Calculated properties

RPBE run on TiNbSi3Sb (Cmcm), (010) facet (remark: on (010), nearest to Nb) finished: activation barrier E_a for dissociating gaseous H2 on the surface, calculated with the RPBE functional = 1.26 eV, RPBE transition-state energy for H2 dissociation = 1.26 eV, RPBE dissociative adsorption energy of H2 (adjacent fragments) = 0.93 eV
r2SCAN+rVV10 run on BeCN2 (P21/c) finished: volume = 7.5 A^3/atom
RPBE run on ScOsGe (P-62m), (11-21) facet finished: DFT-RPBE adsorption energy E_ad of molecularly adsorbed N2 = -0.42 eV
HSE06+D3 run on AgCuAl2Te4 (I-42m) finished: calculated lowest direct bandgap = 1.65 eV, D_calc = 5.52 g/cm³, signed distance to the hull of all other phases (positive above) = 23 meV atom⁻¹
VASP (PBE) run on Al/Al(100) at −2% strain, 285 K and 0.5 ML/s finished: diffusion barrier on the terrace = 0.418 eV, step-edge descent barrier = 0.279 eV, log₁₀(N_isl/cm⁻²) = 12.67, share of the seed surface remaining bare after 1 ML of growth = 2.66 %, fraction of atoms exchanged into the seed layer = 0.0 %
PET-MAD, on a structure that it relaxed and DFT didn't run on AcCoSb2 (P4/nmm), (001) facet finished: H adsorption energy from a machine-learned potential (structure relaxed with the same potential) = -0.16 eV, adsorption energy E_ads of CO (structure optimized and energy computed with a machine-learning interatomic potential) = -0.84 eV, adsorption energy difference E_ads(H) − E_ads(CO) from MLIP relaxations = 0.68 eV
VASP (r2SCAN) run on crystal of GaAs strained to +0.5% and doped with 2.2×10¹³ germanium atoms per cubic centimeter (remark: the next with an even envelope) finished: next-level splitting = 19.9 meV
r2SCAN+rVV10 run on PbLaOSe2 (P4/nmm) finished: ΔE_f = -1.89 eV atom⁻¹